Simulation summary

When the point defect O(N) in Ge3N4 (space group I-43d, #220) (1 in 16) is calculated with PBE+D3(BJ) (remark: doubtful: it includes the strain energy of another functional's geometry), the ΔE_sub is -0.55 eV.
We ran r²SCAN on the point defect W(Ti) (site 4 of 4) in Ti6TaVC4 (space group Cm, #8) (1 in 12) and found that its ΔE_sub is 1.07 eV.
We ran PET-OMat-S (machine-learned potential) on the point defect Ge(Si) in CoNiSi4 (space group P4/mmm, #123) (under -1% of biaxial strain in the (001) plane, 1 in 16) and found that its ΔE_sub is 0.62 eV.
When the point defect As(Ge) (site 3 of 4) in ordered Sn0.125Si0.375Ge0.5 (space group P3m1, #156) (1 in 16) is calculated with AM05 (remark: doubtful: it includes the strain energy of another functional's geometry), the ΔE_sub is 0.46 eV.
We ran PET-MAD-S 1.6 (machine-learned potential) on the point defect Ag(Ti) in ordered Hf0.5Ti0.5B2 (space group P6/mmm, #191) (1 in 4) and found that its ΔE_sub is 6.27 eV.
When the point defect C(N) (next to 3 Mg and 2 Sn) in MgSnN2 (space group P-6m2, #187) (1 in 16) is calculated with revPBE (remark: doubtful: it includes the strain energy of another functional's geometry), the ΔE_sub is 3.56 eV.
When Al substituting for Si in TiTaSi2 (space group Immm) (under +1% of biaxial strain in the (010) plane (on the ordered crystal's own axes), 1 in 16) is calculated with MACE-MPA-0 (machine-learned potential), the ΔE_sub is 0.06 eV.
When Ga substituting for Al in MnFe2Al (space group Immm) (under +0.75% of biaxial strain in the (100) plane ({110} on the underlying cubic axes), 1 in 8) is calculated with MACE-MPA-0+D3(BJ) (machine-learned potential), the ΔE_sub is 0.56 eV.
We ran PET-MAD-S 1.6 (machine-learned potential) on the point defect Bi(Zr) in ordered Zr0.5Ti0.5H2 (space group C2/m, #12) (1 in 4) (remark: doubtful) and found that its ΔE_sub is 3.93 eV.
When Zn substituting for Mg in Mg2WB6 (space group P6/mmm) (1 in 8) is calculated with GGA-PBEsol, the ΔE_sub is 1.26 eV.
When Nb substituting for Mo (next to 6 S) in MoSSe (space group P-6m2) (1 in 8) is calculated with r2SCAN+D3(BJ), the ΔE_sub is -0.96 eV.
When the point defect Cl(S) (next to 1 Ge and 2 Sn) in ordered Sn0.5Ge0.5S1.5Se0.5 (space group C2/m, #12) (1 in 12) is calculated with r²SCAN, the ΔE_sub is -0.86 eV.
We ran rev-vdW-DF2 on the point defect Cl(Te) (6-fold site) in rhombohedral Sb2Te3 (1 in 21) (remark: doubtful) and found that its ΔE_sub is -0.96 eV.
When the point defect As(Sn) (site 2 of 2) in ordered Sn0.2Ge0.8 (space group Cm, #8) (1 in 6) is calculated with GGA-PBE (remark: doubtful: it includes the strain energy of another functional's geometry), the ΔE_sub is 0.18 eV.
We ran GGA-PBE on the point defect Co(Ru) in LaRu2P2 (space group I4/mmm, #139) (1 in 10) (remark: doubtful: it includes the strain energy of another functional's geometry) and found that its ΔE_sub is 0.22 eV.
We ran PET-OMAD-S (machine-learned potential) on the point defect Sb(Bi) in BaMg2Bi2 (space group P-3m1, #164) (1 in 12) and found that its ΔE_sub is -0.34 eV.
When the point defect S(Br) in antifluorite K2PtBr6 (1 in 24) is calculated with MACE-MPA-0 (machine-learned potential), the ΔE_sub is 1.62 eV.
When the point defect Ge(In) in zinc-blende InN (1 in 16) is calculated with PBEsol+D3(BJ) (remark: doubtful: it includes the strain energy of another functional's geometry), the ΔE_sub is -0.41 eV.
When Ge substituting for Si in Zr3Si3N8 (space group R3) (1 in 6) is calculated with r²SCAN (remark: doubtful: it includes the strain energy of another functional's geometry), the ΔE_sub is 1.95 eV.
We ran MACE-MPA-0 (machine-learned potential) on the point defect S(P) in NaSnP (space group Cmc21, #36) (under +1% of biaxial strain in the (10-10) plane (on the ordered crystal's own axes), 1 in 8) and found that its ΔE_sub is -0.80 eV.
When the point defect Se(Te) in ordered SnS1.5Te0.5 (space group P3m1, #156) (1 in 4) is calculated with PBE+D3(BJ), the ΔE_sub is -0.60 eV.
When the point defect Mo(Nb) in AlB2-type NbB2 (space group P6/mmm, #191) (1 in 8) is calculated with AM05, the ΔE_sub is 1.32 eV.
We ran GGA-PBE on the point defect Ga(Si) (site 1 of 2) in 4H-SiC (1 in 16) and found that its ΔE_sub is 2.49 eV.
When Se substituting for C in Ti2HfCN2 (space group I4/mmm) (1 in 5) is calculated with PET-OMAD-S (machine-learned potential), the ΔE_sub is 3.41 eV.
We ran r²SCAN on P substituting for C in Nb2C (space group P-3m1) (under -1% of biaxial strain in the (0001) plane, 1 in 9) and found that its ΔE_sub is 1.73 eV.
When the point defect Ti(Sb) (next to 2 S, 2 Se and 1 Te) in AsSb3STe2Se3 (space group Cm, #8) (1 in 9) is calculated with r²SCAN (remark: doubtful: it includes the strain energy of another functional's geometry), the ΔE_sub is -1.69 eV.
We ran GGA-PBEsol on the point defect Se(As) (site 2 of 4) in ordered Ga0.2Al0.8P0.2As0.8 (space group R3m, #160) (1 in 16) (remark: doubtful: it includes the strain energy of another functional's geometry) and found that its ΔE_sub is 0.31 eV.
We ran r²SCAN on the point defect Y(Hf) in HfNb3C4 (space group R-3m, #166) (1 in 4) and found that its ΔE_sub is 1.58 eV.
We ran PET-OMAD-S+D3(BJ) (machine-learned potential) on the point defect Cl(S) (site 7 of 7) in ordered SnS1.75Se0.25 (space group P3m1, #156) (1 in 21) and found that its ΔE_sub is -0.43 eV.
We ran r²SCAN on the point defect Sn(In) (site 4 of 4) in In2GaN3 (space group P3m1, #156) (1 in 12) (remark: doubtful: it includes the strain energy of another functional's geometry) and found that its ΔE_sub is 0.49 eV.
When the point defect Na(Li) in LiGaSe2 (space group P-4m2, #115) (1 in 8) is calculated with MACE-MPA-0 (machine-learned potential), the ΔE_sub is 0.49 eV.
When the point defect Ga(C) in CaZnC2O6 (space group R-3, #148) (1 in 8) is calculated with PBE+D4 (remark: doubtful: it includes the strain energy of another functional's geometry), the ΔE_sub is 2.44 eV.